Relaxed structures from a DFT study of these cases:
- a 2-atom Ru cluster on hydroxylated monoclinic HfO2(-111), with 2.3 terminal OH and 2.3 bridging OH per nm²
- a single Ru adatom on hydroxylated monoclinic HfO2(-111), with 2.3 terminal OH and 2.3 bridging OH per nm²
- a 3-atom Ru cluster on hydroxylated monoclinic HfO2(-111), with 2.3 terminal OH and 2.3 bridging OH per nm²
- a 4-atom Ru cluster on hydroxylated monoclinic HfO2(-111), with 2.3 terminal OH and 2.3 bridging OH per nm²
- a 5-atom Ru cluster on hydroxylated monoclinic HfO2(-111), with 2.3 terminal OH and 2.3 bridging OH per nm²
- a 6-atom Ru cluster on hydroxylated monoclinic HfO2(-111), with 2.3 terminal OH and 2.3 bridging OH per nm²

They can include metastable forms and reference structures, such as a clean host or a free molecule. Learned potentials proposed many of the starting structures, and made any amorphous part.

A slab (H12Hf36O78Ru3, net moment 6 μB), relaxed in r2SCAN+rVV10 with the first 45 atoms held:
129
Lattice="11.8704 0 0 -4.9449 11.0328 0 0 0 29.8" pbc="T T F"
H 5.752 0.768 2.002
H 0.146 4.445 2.002
H 6.412 8.123 2.002
O 6.536 0.736 2.554
O 0.931 4.414 2.554
O 7.197 8.091 2.554
H 7.313 2.318 2.788
H 1.708 5.995 2.788
H -3.897 9.673 2.788
O 7.826 3.063 3.194
O 2.221 6.74 3.194
O -3.384 10.418 3.194
O 10.59 0.437 3.717
O 4.985 4.115 3.717
O -0.62 7.792 3.717
O 4.18 0.523 3.891
O -1.425 4.201 3.891
O 4.84 7.878 3.891
O 1.743 1.993 4.308
Hf 9.5 2.306 4.263
O 8.008 5.67 4.308
Hf 3.895 5.984 4.263
O 2.403 9.348 4.308
Hf -1.71 9.662 4.263
Hf 6.26 0.164 4.484
O 8.253 0.694 4.527
Hf 3.756 2.563 4.467
Hf 0.655 3.842 4.484
O 2.648 4.372 4.527
Hf -1.849 6.241 4.467
Hf 6.92 7.519 4.484
O -2.957 8.05 4.527
Hf 4.416 9.918 4.467
Hf 0.508 0.409 4.787
Hf 6.773 4.087 4.787
Hf 1.168 7.764 4.787
O 5.818 2.115 5.187
O 0.212 5.793 5.187
O 6.478 9.47 5.187
O -0.556 2.245 5.378
O 5.71 5.923 5.378
O 0.105 9.6 5.378
O 8.502 3.201 5.728
O 2.897 6.879 5.728
O -2.708 10.556 5.728
O 3.711 2.78 6.436
O -1.912 6.426 6.43
O 4.354 10.126 6.437
O 6.619 0.156 6.798
O 1.002 3.826 6.798
O 7.263 7.504 6.779
O 0.201 0.301 6.941
O 6.468 3.97 6.944
O 0.87 7.654 6.939
Hf 5.496 1.984 7.301
Hf -0.115 5.655 7.3
Hf 6.147 9.337 7.29
Hf 5.992 5.953 7.545
Hf 0.393 9.634 7.542
O 4.233 0.414 7.616
Hf -0.277 2.277 7.585
O -1.379 4.089 7.644
O 4.886 7.763 7.63
O 9.611 1.681 7.685
O 4.019 5.349 7.676
O -1.583 9.043 7.66
Hf -2.696 10.848 7.735
Hf 8.514 3.497 7.758
Hf 2.909 7.162 7.753
Hf 8.357 0.117 8.006
Hf 2.749 3.79 7.989
Hf -2.854 7.482 7.963
O 1.798 1.797 8.319
O 8.019 5.479 8.35
O 2.432 9.142 8.359
O 7.233 1.959 8.544
O 1.633 5.624 8.511
O -3.978 9.319 8.486
O -1.053 6.716 8.82
O 5.198 10.343 8.846
O 4.537 2.976 8.87
O -0.267 2.448 9.611
O 5.955 6.183 9.589
O 0.396 9.916 9.578
O 8.805 3.549 9.934
O 3.186 7.178 9.928
O -2.403 10.871 9.902
O -3.19 7.37 10.032
O 2.405 3.642 10.104
O 3.075 11.008 10.111
Hf 1.49 1.647 10.45
Hf 7.71 5.368 10.503
Hf 2.141 9.027 10.497
O -0.04 5.094 10.694
O 6.254 8.695 10.74
Hf 7.629 1.969 10.839
Hf 4.485 3.21 10.827
Hf 1.935 5.591 10.823
Hf -1.108 6.944 10.781
Hf -3.624 9.267 10.801
Hf 5.158 10.502 10.81
O 5.641 1.404 10.864
O 0.258 0.044 11.033
O 6.487 3.781 11.005
O 0.903 7.463 10.989
Hf -0.594 10.831 11.037
Hf -1.294 3.516 11.118
Hf 4.98 7.112 11.057
O 9.675 1.413 11.446
O -1.548 8.954 11.411
O 3.994 5.226 11.465
O 3.286 1.632 11.552
O -2.402 5.532 11.557
O 3.916 8.977 11.583
O 6.663 6.373 12.122
O 1.079 10.034 12.121
O 0.513 2.483 12.156
H 7.179 7.139 12.496
H 0.141 1.696 12.582
H 1.629 10.688 12.583
O 7.984 8.633 12.725
O 1.527 5.149 12.81
O 7.502 1.579 12.909
Ru 9.368 2.715 13.269
H -3.095 8.602 13.269
H 6.746 1.91 13.403
H 2.296 5.109 13.386
Ru -0.4 3.991 13.604
Ru 9.339 4.991 13.845

A slab (H12Hf36O78Ru3, net moment 6 μB), relaxed in r2SCAN+rVV10 with the first 45 atoms held:
129
Lattice="11.8704 0 0 -4.9449 11.0328 0 0 0 29.8" pbc="T T F"
H 5.752 0.768 2.002
H 0.146 4.445 2.002
H 6.412 8.123 2.002
O 6.536 0.736 2.554
O 0.931 4.414 2.554
O 7.197 8.091 2.554
H 7.313 2.318 2.788
H 1.708 5.995 2.788
H -3.897 9.673 2.788
O 7.826 3.063 3.194
O 2.221 6.74 3.194
O -3.384 10.418 3.194
O 10.59 0.437 3.717
O 4.985 4.115 3.717
O -0.62 7.792 3.717
O 4.18 0.523 3.891
O -1.425 4.201 3.891
O 4.84 7.878 3.891
O 1.743 1.993 4.308
Hf 9.5 2.306 4.263
O 8.008 5.67 4.308
Hf 3.895 5.984 4.263
O 2.403 9.348 4.308
Hf -1.71 9.662 4.263
Hf 6.26 0.164 4.484
O 8.253 0.694 4.527
Hf 3.756 2.563 4.467
Hf 0.655 3.842 4.484
O 2.648 4.372 4.527
Hf -1.849 6.241 4.467
Hf 6.92 7.519 4.484
O -2.957 8.05 4.527
Hf 4.416 9.918 4.467
Hf 0.508 0.409 4.787
Hf 6.773 4.087 4.787
Hf 1.168 7.764 4.787
O 5.818 2.115 5.187
O 0.212 5.793 5.187
O 6.478 9.47 5.187
O -0.556 2.245 5.378
O 5.71 5.923 5.378
O 0.105 9.6 5.378
O 8.502 3.201 5.728
O 2.897 6.879 5.728
O -2.708 10.556 5.728
O 3.704 2.784 6.43
O -1.913 6.461 6.44
O 4.371 10.124 6.435
O 6.613 0.147 6.782
O 1.004 3.834 6.798
O 7.288 7.513 6.808
O 6.47 3.981 6.94
O 0.866 7.66 6.945
O 0.21 0.289 6.952
Hf 5.491 1.982 7.291
Hf -0.147 5.679 7.335
Hf 6.169 9.327 7.296
Hf -0.268 2.283 7.546
Hf 6 5.97 7.539
Hf 0.387 9.637 7.548
O 4.218 0.421 7.593
O -1.387 4.076 7.599
O 4.886 7.772 7.594
O 9.628 1.665 7.678
Hf 8.515 3.485 7.747
O 4.023 5.367 7.685
Hf 2.91 7.183 7.742
O -1.587 9.043 7.705
Hf -2.695 10.849 7.749
Hf 8.361 0.108 7.977
Hf 2.752 3.803 7.971
Hf -2.807 7.449 8.056
O 1.779 1.807 8.339
O 2.426 9.159 8.349
O 8.018 5.469 8.362
O 7.23 1.943 8.492
O 1.64 5.643 8.513
O -3.973 9.3 8.562
O 4.536 3.002 8.843
O -1.094 6.626 8.886
O 5.199 10.302 8.865
O -0.27 2.531 9.579
O 5.986 6.276 9.584
O 0.394 9.965 9.569
O 8.813 3.491 9.886
O 3.224 7.217 9.907
O -2.397 10.918 9.91
O 8.04 0 10.082
O 2.423 3.68 10.089
O -3.182 7.33 10.188
Hf 1.483 1.697 10.478
Hf 7.727 5.345 10.474
Hf 2.118 9.064 10.492
O 5.607 1.443 10.742
Hf 1.972 5.647 10.738
Hf 7.597 1.94 10.792
Hf 4.491 3.242 10.801
O 0.002 5.02 10.759
Hf -3.605 9.332 10.798
Hf 5.148 10.578 10.815
O 0.232 0.12 10.926
O 0.903 7.48 10.873
O 6.288 8.766 10.938
O 6.498 3.792 10.958
Hf -0.582 10.899 11.039
Hf -1.262 3.437 11.066
Hf -1.104 6.838 11.053
Hf 4.994 7.158 11.054
O 9.668 1.554 11.427
O 4.019 5.269 11.423
O -1.53 9.064 11.432
O 3.271 1.702 11.568
O 9.424 5.145 11.618
O 3.91 9.021 11.566
O 0.434 2.654 12.121
O 6.651 6.311 12.136
O 1.086 10.099 12.091
H 1.605 10.829 12.513
H 0.917 3.332 12.617
H 7.239 6.899 12.638
O 7.311 1.404 12.734
O 1.714 5.465 12.828
O -3.61 9.284 12.883
H 8.097 1.373 13.285
H 2.534 5.413 13.33
Ru -1.877 7.989 13.277
H 7.519 9.433 13.472
Ru -0.124 6.359 13.632
Ru -2.324 5.709 13.889

A slab (H12Hf36O78Ru3, net moment 4 μB), relaxed in r2SCAN+rVV10 with the first 45 atoms held:
129
Lattice="11.8704 0 0 -4.9449 11.0328 0 0 0 29.8" pbc="T T F"
H 5.752 0.768 2.002
H 0.146 4.445 2.002
H 6.412 8.123 2.002
O 6.536 0.736 2.554
O 0.931 4.414 2.554
O 7.197 8.091 2.554
H 7.313 2.318 2.788
H 1.708 5.995 2.788
H -3.897 9.673 2.788
O 7.826 3.063 3.194
O 2.221 6.74 3.194
O -3.384 10.418 3.194
O 10.59 0.437 3.717
O 4.985 4.115 3.717
O -0.62 7.792 3.717
O 4.18 0.523 3.891
O -1.425 4.201 3.891
O 4.84 7.878 3.891
O 1.743 1.993 4.308
Hf 9.5 2.306 4.263
O 8.008 5.67 4.308
Hf 3.895 5.984 4.263
O 2.403 9.348 4.308
Hf -1.71 9.662 4.263
Hf 6.26 0.164 4.484
O 8.253 0.694 4.527
Hf 3.756 2.563 4.467
Hf 0.655 3.842 4.484
O 2.648 4.372 4.527
Hf -1.849 6.241 4.467
Hf 6.92 7.519 4.484
O -2.957 8.05 4.527
Hf 4.416 9.918 4.467
Hf 0.508 0.409 4.787
Hf 6.773 4.087 4.787
Hf 1.168 7.764 4.787
O 5.818 2.115 5.187
O 0.212 5.793 5.187
O 6.478 9.47 5.187
O -0.556 2.245 5.378
O 5.71 5.923 5.378
O 0.105 9.6 5.378
O 8.502 3.201 5.728
O 2.897 6.879 5.728
O -2.708 10.556 5.728
O 3.695 2.755 6.43
O -1.909 6.444 6.434
O 4.368 10.127 6.434
O 6.606 0.143 6.795
O 1.002 3.823 6.78
O 7.276 7.517 6.798
O 0.207 0.294 6.942
O 6.47 3.976 6.937
O 0.862 7.656 6.946
Hf 5.492 1.976 7.293
Hf -0.112 5.653 7.289
Hf 6.151 9.341 7.295
Hf -0.272 2.273 7.544
Hf 5.993 5.957 7.54
O 4.23 0.41 7.632
O -1.379 4.085 7.629
O 4.888 7.772 7.615
Hf 0.383 9.631 7.602
O 9.622 1.674 7.68
O 4.021 5.364 7.672
Hf 2.904 7.179 7.747
O -1.599 9.035 7.689
Hf 8.511 3.484 7.751
Hf -2.682 10.862 7.758
Hf 8.35 0.112 7.985
Hf 2.754 3.8 7.968
Hf -2.849 7.465 7.989
O 8.032 5.465 8.346
O 2.436 9.156 8.345
O 1.762 1.798 8.353
O 7.227 1.947 8.503
O 1.629 5.635 8.489
O -3.97 9.326 8.544
O 4.551 3.014 8.83
O -1.065 6.662 8.839
O 5.202 10.338 8.854
O -0.287 2.513 9.581
O 5.994 6.237 9.572
O 0.354 9.819 9.636
O 8.786 3.508 9.921
O 3.197 7.195 9.913
O 2.425 3.681 10.045
O -2.368 10.924 9.961
O -3.189 7.327 10.084
O 3.078 11.018 10.081
Hf 1.45 1.696 10.513
Hf 7.741 5.355 10.488
Hf 2.105 9.027 10.498
O -0.012 5.028 10.722
O 5.54 1.426 10.808
Hf 7.549 1.916 10.821
Hf 4.503 3.271 10.786
Hf 1.98 5.597 10.8
Hf -1.102 6.82 10.8
O 6.282 8.762 10.828
Hf -3.611 9.326 10.752
Hf 5.132 10.573 10.809
O 0.227 0.098 10.988
Hf -1.282 3.438 11.042
O 6.505 3.79 10.976
Hf 4.998 7.157 11.029
O 0.899 7.409 11.014
Hf -0.614 10.83 11.244
O 9.65 1.557 11.408
O 4.057 5.275 11.416
O -1.585 8.79 11.439
O 3.188 1.875 11.648
O -2.348 5.308 11.572
O 3.936 9.008 11.557
O 0.389 2.7 12.11
O 6.679 6.357 12.103
O 1.207 10.045 12.08
H 0.911 3.451 12.505
H 7.251 7.023 12.527
H 1.668 10.771 12.56
O 1.702 4.969 12.717
O 7.333 1.403 12.763
O -3.728 8.721 12.813
H 8.133 1.397 13.295
H 2.479 4.951 13.282
H 7.423 9.088 13.337
Ru -1.957 9.729 13.279
Ru 3.481 1.074 13.616
Ru -0.642 10.6 15.048

A slab (H12Hf36O78Ru3, net moment 6 μB), relaxed in r2SCAN+rVV10 with the first 45 atoms held:
129
Lattice="11.8704 0 0 -4.9449 11.0328 0 0 0 29.8" pbc="T T F"
H 5.752 0.768 2.002
H 0.146 4.445 2.002
H 6.412 8.123 2.002
O 6.536 0.736 2.554
O 0.931 4.414 2.554
O 7.197 8.091 2.554
H 7.313 2.318 2.788
H 1.708 5.995 2.788
H -3.897 9.673 2.788
O 7.826 3.063 3.194
O 2.221 6.74 3.194
O -3.384 10.418 3.194
O 10.59 0.437 3.717
O 4.985 4.115 3.717
O -0.62 7.792 3.717
O 4.18 0.523 3.891
O -1.425 4.201 3.891
O 4.84 7.878 3.891
O 1.743 1.993 4.308
Hf 9.5 2.306 4.263
O 8.008 5.67 4.308
Hf 3.895 5.984 4.263
O 2.403 9.348 4.308
Hf -1.71 9.662 4.263
Hf 6.26 0.164 4.484
O 8.253 0.694 4.527
Hf 3.756 2.563 4.467
Hf 0.655 3.842 4.484
O 2.648 4.372 4.527
Hf -1.849 6.241 4.467
Hf 6.92 7.519 4.484
O -2.957 8.05 4.527
Hf 4.416 9.918 4.467
Hf 0.508 0.409 4.787
Hf 6.773 4.087 4.787
Hf 1.168 7.764 4.787
O 5.818 2.115 5.187
O 0.212 5.793 5.187
O 6.478 9.47 5.187
O -0.556 2.245 5.378
O 5.71 5.923 5.378
O 0.105 9.6 5.378
O 8.502 3.201 5.728
O 2.897 6.879 5.728
O -2.708 10.556 5.728
O 3.705 2.768 6.434
O -1.911 6.429 6.432
O 4.354 10.122 6.435
O 6.619 0.156 6.796
O 1.002 3.826 6.799
O 7.268 7.503 6.78
O 0.2 0.302 6.944
O 6.468 3.971 6.942
O 0.866 7.652 6.937
Hf 5.495 1.98 7.296
Hf -0.118 5.655 7.298
Hf 6.151 9.334 7.29
Hf 5.994 5.952 7.545
Hf 0.391 9.633 7.542
O 4.229 0.413 7.616
Hf -0.276 2.276 7.598
O -1.377 4.088 7.642
O 4.884 7.762 7.618
O 9.615 1.679 7.686
O 4.017 5.352 7.677
Hf 2.909 7.167 7.747
O -1.584 9.042 7.664
Hf -2.7 10.852 7.743
Hf 8.519 3.499 7.757
Hf 8.36 0.113 7.998
Hf 2.749 3.787 7.984
Hf -2.852 7.482 7.97
O 1.785 1.796 8.339
O 8.026 5.477 8.35
O 2.43 9.143 8.351
O 7.237 1.962 8.54
O 1.627 5.63 8.517
O -3.979 9.316 8.49
O 4.544 2.987 8.849
O -1.049 6.708 8.831
O 5.2 10.34 8.845
O -0.288 2.455 9.631
O 5.966 6.191 9.585
O 0.385 9.893 9.577
O 8.817 3.552 9.935
O 3.194 7.188 9.916
O -2.403 10.866 9.91
O -3.186 7.364 10.041
O 2.417 3.656 10.084
O 3.068 11.001 10.097
Hf 1.449 1.643 10.486
Hf 7.717 5.361 10.502
Hf 2.139 9.031 10.496
O 6.262 8.697 10.747
O 5.623 1.402 10.812
Hf 7.613 1.967 10.793
Hf 4.477 3.207 10.803
O -0.035 5.103 10.752
Hf 1.955 5.605 10.785
Hf -1.108 6.94 10.793
Hf -3.62 9.268 10.806
Hf 5.158 10.499 10.811
O 0.246 0.049 11.027
O 6.481 3.776 10.992
O 0.912 7.46 11.008
Hf -0.601 10.832 11.029
Hf 4.988 7.115 11.053
Hf -1.289 3.52 11.169
O 9.65 1.407 11.437
O 4.019 5.238 11.438
O -1.545 8.948 11.42
O 3.28 1.646 11.555
O -2.401 5.518 11.578
O 3.916 8.977 11.582
O 0.61 2.677 12.128
O 6.671 6.368 12.125
O 1.079 10.044 12.109
H 1.205 3.444 12.358
H 7.188 7.14 12.493
H 1.633 10.715 12.549
O 7.978 8.623 12.724
O 1.659 4.988 12.76
O 7.404 1.468 12.855
Ru 9.218 2.582 13.241
H 6.647 1.809 13.34
H 2.466 4.992 13.284
H -3.106 8.601 13.275
Ru -0.662 3.784 13.768
Ru 9.126 4.889 13.849

A slab (H12Hf36O78Ru3, net moment 6 μB), relaxed in r2SCAN+rVV10 with the first 45 atoms held:
129
Lattice="11.8704 0 0 -4.9449 11.0328 0 0 0 29.8" pbc="T T F"
H 5.752 0.768 2.002
H 0.146 4.445 2.002
H 6.412 8.123 2.002
O 6.536 0.736 2.554
O 0.931 4.414 2.554
O 7.197 8.091 2.554
H 7.313 2.318 2.788
H 1.708 5.995 2.788
H -3.897 9.673 2.788
O 7.826 3.063 3.194
O 2.221 6.74 3.194
O -3.384 10.418 3.194
O 10.59 0.437 3.717
O 4.985 4.115 3.717
O -0.62 7.792 3.717
O 4.18 0.523 3.891
O -1.425 4.201 3.891
O 4.84 7.878 3.891
O 1.743 1.993 4.308
Hf 9.5 2.306 4.263
O 8.008 5.67 4.308
Hf 3.895 5.984 4.263
O 2.403 9.348 4.308
Hf -1.71 9.662 4.263
Hf 6.26 0.164 4.484
O 8.253 0.694 4.527
Hf 3.756 2.563 4.467
Hf 0.655 3.842 4.484
O 2.648 4.372 4.527
Hf -1.849 6.241 4.467
Hf 6.92 7.519 4.484
O -2.957 8.05 4.527
Hf 4.416 9.918 4.467
Hf 0.508 0.409 4.787
Hf 6.773 4.087 4.787
Hf 1.168 7.764 4.787
O 5.818 2.115 5.187
O 0.212 5.793 5.187
O 6.478 9.47 5.187
O -0.556 2.245 5.378
O 5.71 5.923 5.378
O 0.105 9.6 5.378
O 8.502 3.201 5.728
O 2.897 6.879 5.728
O -2.708 10.556 5.728
O 3.693 2.748 6.429
O -1.913 6.447 6.437
O 4.371 10.135 6.436
O 6.609 0.147 6.798
O 0.999 3.825 6.779
O 7.281 7.509 6.797
O 0.202 0.293 6.942
O 6.475 3.977 6.938
O 0.86 7.658 6.94
Hf 5.489 1.974 7.299
Hf -0.12 5.657 7.289
Hf 6.157 9.335 7.3
Hf -0.27 2.275 7.546
Hf 6 5.956 7.543
O 4.225 0.41 7.639
O -1.381 4.084 7.622
O 4.891 7.769 7.605
Hf 0.385 9.63 7.586
O 9.626 1.67 7.679
O 4.024 5.366 7.662
Hf 2.907 7.172 7.734
O -1.597 9.035 7.685
Hf 8.513 3.484 7.752
Hf -2.699 10.851 7.758
Hf 8.355 0.114 7.989
Hf 2.752 3.808 7.962
Hf -2.853 7.476 8.006
O 2.46 9.15 8.321
O 1.755 1.798 8.352
O 8.039 5.463 8.361
O 7.238 1.948 8.51
O 1.626 5.644 8.484
O -3.978 9.315 8.542
O 4.554 3.039 8.817
O -1.064 6.667 8.846
O 5.2 10.33 8.87
O -0.31 2.506 9.589
O 6.002 6.241 9.578
O 0.396 9.801 9.612
O 8.796 3.498 9.927
O 3.206 7.191 9.901
O -2.4 10.899 9.934
O 2.416 3.694 10.027
O -3.188 7.332 10.11
O 3.063 10.998 10.102
Hf 1.446 1.687 10.504
Hf 7.75 5.346 10.496
Hf 2.153 8.997 10.451
O 5.569 1.415 10.697
O -0.007 5.016 10.749
Hf 7.547 1.913 10.821
Hf 4.5 3.266 10.778
Hf 1.986 5.587 10.802
Hf -1.106 6.821 10.809
Hf -3.575 9.323 10.846
Hf 5.147 10.561 10.825
O 6.306 8.76 10.879
O 0.223 0.103 11.004
O 6.509 3.786 10.983
Hf 5.015 7.152 11.038
O 0.921 7.397 11.037
Hf -1.282 3.432 11.059
Hf -0.629 10.87 11.116
O 4.061 5.273 11.414
O 9.605 1.544 11.467
O -1.534 8.761 11.454
O 3.201 1.857 11.555
O -2.349 5.298 11.584
O 3.949 8.985 11.551
O 0.402 2.693 12.122
O 6.686 6.35 12.121
O 1.182 9.839 12.158
H 0.92 3.461 12.495
H 7.235 6.998 12.591
H 0.816 9.054 12.591
O 1.715 4.943 12.723
O 7.136 1.477 12.808
O -3.71 8.942 12.914
H 2.509 4.904 13.264
Ru -1.839 10.071 13.259
H 7.905 1.438 13.385
H 7.409 9.282 13.409
Ru 5.205 0.318 13.6
Ru 3.068 1.316 13.829

A slab (H12Hf36O78Ru3, net moment 6 μB), relaxed in r2SCAN+rVV10 with the first 45 atoms held:
129
Lattice="11.8704 0 0 -4.9449 11.0328 0 0 0 29.8" pbc="T T F"
H 5.752 0.768 2.002
H 0.146 4.445 2.002
H 6.412 8.123 2.002
O 6.536 0.736 2.554
O 0.931 4.414 2.554
O 7.197 8.091 2.554
H 7.313 2.318 2.788
H 1.708 5.995 2.788
H -3.897 9.673 2.788
O 7.826 3.063 3.194
O 2.221 6.74 3.194
O -3.384 10.418 3.194
O 10.59 0.437 3.717
O 4.985 4.115 3.717
O -0.62 7.792 3.717
O 4.18 0.523 3.891
O -1.425 4.201 3.891
O 4.84 7.878 3.891
O 1.743 1.993 4.308
Hf 9.5 2.306 4.263
O 8.008 5.67 4.308
Hf 3.895 5.984 4.263
O 2.403 9.348 4.308
Hf -1.71 9.662 4.263
Hf 6.26 0.164 4.484
O 8.253 0.694 4.527
Hf 3.756 2.563 4.467
Hf 0.655 3.842 4.484
O 2.648 4.372 4.527
Hf -1.849 6.241 4.467
Hf 6.92 7.519 4.484
O -2.957 8.05 4.527
Hf 4.416 9.918 4.467
Hf 0.508 0.409 4.787
Hf 6.773 4.087 4.787
Hf 1.168 7.764 4.787
O 5.818 2.115 5.187
O 0.212 5.793 5.187
O 6.478 9.47 5.187
O -0.556 2.245 5.378
O 5.71 5.923 5.378
O 0.105 9.6 5.378
O 8.502 3.201 5.728
O 2.897 6.879 5.728
O -2.708 10.556 5.728
O 3.706 2.772 6.436
O -1.91 6.435 6.431
O 4.355 10.122 6.435
O 6.618 0.162 6.798
O 1.004 3.821 6.792
O 7.269 7.502 6.78
O 0.201 0.301 6.943
O 6.47 3.97 6.943
O 0.865 7.654 6.937
Hf 5.492 1.984 7.298
Hf -0.112 5.652 7.292
Hf 6.151 9.332 7.289
Hf 5.994 5.952 7.543
Hf 0.39 9.636 7.54
O 4.226 0.416 7.607
Hf -0.275 2.276 7.589
O -1.378 4.088 7.627
O 4.884 7.762 7.621
O 9.613 1.681 7.685
O 4.02 5.351 7.68
O -1.583 9.042 7.674
Hf -2.701 10.856 7.749
Hf 8.522 3.501 7.756
Hf 2.905 7.162 7.752
Hf 8.36 0.114 7.996
Hf 2.746 3.789 7.988
Hf -2.851 7.479 7.97
O 1.776 1.801 8.348
O 8.028 5.476 8.349
O 2.43 9.144 8.348
O 1.623 5.624 8.503
O -3.977 9.312 8.491
O 7.237 1.966 8.552
O -1.049 6.695 8.829
O 5.202 10.345 8.839
O 4.541 2.978 8.858
O -0.303 2.473 9.619
O 5.98 6.192 9.58
O 0.39 9.918 9.572
O 8.836 3.568 9.943
O 3.193 7.186 9.919
O -2.404 10.873 9.913
O -3.178 7.354 10.049
O 2.414 3.661 10.087
O 3.076 11.006 10.095
Hf 1.443 1.672 10.504
Hf 7.713 5.37 10.503
Hf 2.14 9.034 10.492
O 6.259 8.708 10.725
Hf 7.606 1.965 10.793
Hf 4.472 3.214 10.815
O -0.046 5.102 10.797
Hf 1.962 5.595 10.823
Hf -1.09 6.953 10.783
Hf -3.621 9.275 10.8
Hf 5.163 10.505 10.8
O 5.623 1.408 10.856
O 0.242 0.055 11.015
O 6.491 3.774 10.977
Hf 4.99 7.122 11.044
O 0.907 7.465 10.976
Hf -0.603 10.832 11.033
Hf -1.28 3.497 11.166
O 9.666 1.456 11.4
O 4.052 5.234 11.411
O -1.543 8.949 11.415
O 3.266 1.653 11.563
O -2.38 5.52 11.615
O 3.922 8.986 11.575
O 0.487 2.682 12.083
O 6.67 6.379 12.102
O 1.07 10.02 12.099
H 7.187 7.131 12.502
H 1.65 10.69 12.516
H 0.953 3.396 12.574
O 7.968 8.646 12.717
O 7.479 1.232 12.826
O 1.713 5.071 12.758
Ru 9.198 2.449 13.256
H 2.495 5.06 13.314
H -3.131 8.629 13.289
H 6.771 1.57 13.385
Ru 9.485 4.822 13.642
Ru 8.918 3.585 15.397

A slab (H12Hf36O78Ru3, net moment 6 μB), relaxed in r2SCAN+rVV10 with the first 45 atoms held:
129
Lattice="11.8704 0 0 -4.9449 11.0328 0 0 0 29.8" pbc="T T F"
H 5.752 0.768 2.002
H 0.146 4.445 2.002
H 6.412 8.123 2.002
O 6.536 0.736 2.554
O 0.931 4.414 2.554
O 7.197 8.091 2.554
H 7.313 2.318 2.788
H 1.708 5.995 2.788
H -3.897 9.673 2.788
O 7.826 3.063 3.194
O 2.221 6.74 3.194
O -3.384 10.418 3.194
O 10.59 0.437 3.717
O 4.985 4.115 3.717
O -0.62 7.792 3.717
O 4.18 0.523 3.891
O -1.425 4.201 3.891
O 4.84 7.878 3.891
O 1.743 1.993 4.308
Hf 9.5 2.306 4.263
O 8.008 5.67 4.308
Hf 3.895 5.984 4.263
O 2.403 9.348 4.308
Hf -1.71 9.662 4.263
Hf 6.26 0.164 4.484
O 8.253 0.694 4.527
Hf 3.756 2.563 4.467
Hf 0.655 3.842 4.484
O 2.648 4.372 4.527
Hf -1.849 6.241 4.467
Hf 6.92 7.519 4.484
O -2.957 8.05 4.527
Hf 4.416 9.918 4.467
Hf 0.508 0.409 4.787
Hf 6.773 4.087 4.787
Hf 1.168 7.764 4.787
O 5.818 2.115 5.187
O 0.212 5.793 5.187
O 6.478 9.47 5.187
O -0.556 2.245 5.378
O 5.71 5.923 5.378
O 0.105 9.6 5.378
O 8.502 3.201 5.728
O 2.897 6.879 5.728
O -2.708 10.556 5.728
O 3.692 2.787 6.439
O -1.893 6.451 6.435
O 4.366 10.148 6.43
O 6.612 0.157 6.797
O 1.025 3.831 6.808
O 7.277 7.504 6.781
O 0.205 0.306 6.937
O 6.469 3.984 6.946
O 0.869 7.645 6.951
Hf 5.457 1.998 7.337
Hf -0.096 5.646 7.295
Hf 6.151 9.336 7.288
Hf -0.264 2.293 7.54
Hf 5.996 5.961 7.546
Hf 0.395 9.64 7.54
O 4.214 0.395 7.581
O -1.384 4.095 7.583
O 4.873 7.776 7.573
O 9.632 1.692 7.692
Hf 8.51 3.507 7.74
O 4.025 5.36 7.718
Hf 2.908 7.168 7.747
O -1.577 9.021 7.689
Hf -2.698 10.84 7.747
Hf 8.357 0.134 7.974
Hf -2.848 7.47 7.978
Hf 2.8 3.77 8.058
O 8.039 5.483 8.349
O 2.442 9.163 8.329
O 1.755 1.785 8.368
O 7.245 1.966 8.51
O -3.982 9.305 8.493
O 1.631 5.619 8.561
O 5.202 10.358 8.844
O 4.49 2.909 8.891
O -1.06 6.623 8.866
O -0.263 2.624 9.58
O 6.014 6.332 9.555
O 0.405 9.917 9.571
O 8.841 3.532 9.907
O 3.206 7.248 9.901
O -2.391 10.847 9.894
O 8.028 0.009 10.093
O -3.159 7.37 10.081
O 2.42 3.652 10.196
Hf 1.478 1.681 10.477
Hf 7.72 5.391 10.486
Hf 2.155 9.052 10.459
O 6.475 3.822 10.741
O 5.645 1.331 10.822
Hf 7.592 1.991 10.755
Hf 2.004 5.646 10.806
Hf -1.111 6.895 10.814
O 6.285 8.81 10.766
Hf -3.601 9.297 10.808
Hf 5.154 10.591 10.798
O 0.901 7.472 10.94
O 0.248 0.125 11.01
Hf -1.279 3.487 11.045
O 0.029 5.075 10.951
Hf 5.027 7.231 11.031
Hf 4.517 3.16 11.066
Hf -0.595 10.799 11.064
O 9.643 1.556 11.422
O 4.075 5.418 11.423
O -1.525 8.911 11.45
O 3.172 1.471 11.618
O -2.356 5.357 11.553
O 3.933 9.049 11.561
O 6.691 6.411 12.083
O 1.092 9.985 12.119
O 0.328 2.61 12.161
H 7.211 7.131 12.519
H 0.063 1.863 12.71
O -3.888 8.745 12.748
O 7.525 2.438 12.802
H 0.953 9.367 12.843
O 1.977 5.553 12.892
Ru 3.765 4.355 13.264
H -3.098 8.701 13.293
H 8.219 2.066 13.355
H 1.177 5.287 13.353
Ru 5.557 2.796 13.624
Ru 3.36 2.081 13.894
